[RPBE ΔSCF on r²SCAN+rVV10 geometries] bare (100) face of TiN, surface Ti atom (bonded to 5 N, and to Cl of the adsorbate; level with the adsorbate-free surface's top heavy atom; one of 4 alike) beside intact adsorbed GeCl4, θ = 0.86 nm⁻² (remark: its lab check passed, but had no case like this; partly dissociated, with a bond stretched by over 18%): ΔE_B(Ti 2p3/2) relative to the substrate line = 0.23 eV
[r²SCAN ΔSCF on r²SCAN+rVV10 geometries] hydroxyl-covered anatase TiO₂(001) with a terminal OH density of 4.7 × 10¹⁴ cm⁻², surface Ti atom (bonded to 5 O, and to N of the adsorbate; 1.6 Å below the adsorbate-free surface's top heavy atom) beside intact adsorbed trisilylamine, θ = 0.78 nm⁻² (remark: its lab check passed, but had no case like this; the real surface's full reconstruction is left out; less sure for a transition metal in a compound): ΔE_B(Ti 2p3/2) relative to the substrate line = -0.10 eV, initial-state contribution to the Ti 2p3/2 core-level shift relative to the substrate peak = -0.14 eV, Ti 2p3/2 final-state shift vs. the substrate line = 0.04 eV